Simulation summary

formula; space group; method; remark; energy of mixing from Sr2HfTiO6 and Mg2HfTiO6 in the P4/mmm structure [meV/atom]
SrMgHfTiO6; Pmmm, no. 47; MACE-MPA-0 (machine-learned potential); doubtful: the cell and its end members may not have kept one structure; 4.297